{"formula": "Pt2AgB", "sg": "P21/m", "xc": "PET-OMat-S (machine-learned potential)", "formation energy per atom [eV atom⁻¹]": -0.19}
{"formula": "FePt2", "sg": "P-62m", "case": "(10-10) surface, 6.4 Å film", "xc": "r2SCAN+rVV10", "remark": "doubtful: it includes the strain energy of another functional's geometry", "E_surf [J/m²]": 2.23}
{"formula": "MgZrRh", "sg": "Pnma", "xc": "r2SCAN+rVV10", "remark": "doubtful: it includes the strain energy of another functional's geometry", "formation energy per atom [eV atom⁻¹]": -0.58}
{"formula": "Sc3Ge4", "sg": "Cmcm", "xc": "DFT-LDA", "electronic density of states near the Fermi level (within about 0.4 eV) [states/eV per atom]": 0.375}
{"formula": "Ti6PdAu", "sg": "Pm-3", "xc": "MS-PBEl", "electronic density of states near the Fermi level (within about 0.4 eV) [states/eV per atom]": 1.168}
{"formula": "TaW7", "sg": "P-4m2", "case": "neutral H interstitial, 32-atom cell, W-rich", "xc": "r2SCAN+SOC", "remark": "doubtful: it includes the strain energy of another functional's geometry", "ΔEf [eV]": 0.19}
{"formula": "Ce2N2Se", "sg": "P-3m1", "case": "(11-20) surface plane, 7.8 Å film", "xc": "HSE12", "theoretical min. direct gap [eV]": 2.562}
{"formula": "La2AlGe2", "sg": "P4/mbm", "case": "neutral aluminum antisite on the germanium site, 30-atom cell", "xc": "r2SCAN meta-GGA", "electronic density of states near the Fermi level (within about 0.4 eV) [states/eV per atom]": 0.448}
{"formula": "Ca2Ir5B4", "sg": "Fmmm", "case": "gold dopant on an iridium site (site 3 of 3), 1 in 15", "xc": "optB88-vdW", "electronic density of states near the Fermi level (within about 0.4 eV) [states/eV per atom]": 0.190}
{"formula": "TaSn2", "sg": "P6422", "case": "(0001) surface plane, 12.3 Å film", "xc": "DFT (PBEsol)", "E_surf [J/m²]": 1.42}
{"formula": "MgY4In3", "sg": "I4/mmm", "xc": "DFT (PBEsol)", "elastic stiffness constant C33 [GPa]": 70.56, "elastic stiffness constant C44 [GPa]": 55.79, "Poisson's ratio (Hill)": 0.302, "aggregate compressional wave velocity VP [km/s]": 4.062, "polycrystalline transverse sound velocity [km/s]": 2.165, "Debye temperature derived from elastic moduli [K]": 244.5}
{"formula": "Cs2NiH4", "sg": "I4/mmm", "xc": "DFT (PBEsol)", "lowest zone-center optical phonon frequency (negative if imaginary) [cm⁻¹]": 35.47, "average high-frequency dielectric constant": 3.209, "n_avg (long-wavelength limit, mean over directions)": 1.792}
{"formula": "Mg2AuSn", "sg": "P4/mmm", "xc": "DFT-LDA", "average Fermi velocity [10⁵ m/s]": 10.79}
{"formula": "TlFeS2", "sg": "C2/m", "case": "(100) surface, 10.1 Å film", "xc": "DFT-LDA", "remark": "not the ground state; doubtful", "electronic density of states near the Fermi level (within about 0.2 eV) [states/eV per atom]": 0.725}
{"formula": "RhAgP2O8", "sg": "C2/m", "xc": "DFT (PBEsol)", "remark": "doubtful", "volume per atom [Å^3/atom]": 12.0}
{"formula": "CsCl-type RuSi", "case": "sodium dopant on a silicon site, 1 in 16", "xc": "DFT (PBEsol)", "substitution energy E_sub [eV]": 2.24}
{"formula": "CaV2O5", "sg": "Pmmn", "case": "manganese dopant on a vanadium site, 1 in 8", "xc": "r2SCAN meta-GGA", "net spin magnetic moment per cell [Bohr magnetons]": 2, "maximum atom-resolved spin moment [Bohr magnetons]": 2.417}
{"formula": "Fe3Co4", "case": "(001) film, about 10 Å thick ({100} on the underlying cubic axes), with Pd for the outermost Co", "xc": "PBEsol+DMFT", "largest lasting magnetic moment of any d shell in the paramagnetic regime [Bohr magnetons]": 2.661, "max. instantaneous d moment [Bohr magnetons]": 2.852}
{"formula": "CoVS3", "sg": "P21/m", "case": "(100) surface plane, 11.6 Å film", "xc": "HSE06 hybrid DFT", "workfunction [eV]": 6.17}
{"formula": "Pt6Al8Si", "sg": "R-3", "xc": "r2SCAN+SOC", "volume per atom [Å^3/atom]": 15.8}
{"formula": "Mg5AgSn4", "sg": "P4/mmm", "case": "(110) surface plane, 9.4 Å film", "xc": "PET-OMAD-S (machine-learned potential)", "E_surf [J/m²]": 0.57}
{"formula": "BaAg2Al", "case": "(11-20) film, about 11 Å thick (on the ordered crystal's own axes), with Au for the outermost Ag", "xc": "BLYP", "theoretical energy gap [eV]": 0.00}
{"formula": "MnFe2CoPt2", "sg": "P4mm", "case": "(110) surface plane, 7.4 Å film", "xc": "DFT (PBEsol)", "electronic density of states near the Fermi level (within about 0.2 eV) [states/eV per atom]": 1.229, "spin polarisation of the electronic states near the Fermi level [%]": -25.47, "maximum atom-resolved spin moment [Bohr magnetons]": 3.194}
{"formula": "Ca3InN3", "sg": "Cmcm", "case": "neutral Ca vacancy (site 2 of 2), 28-atom cell, from the pure elements", "xc": "HSE06 hybrid DFT", "remark": "doubtful: it includes the strain energy of another functional's geometry", "ΔEf [eV]": 6.40}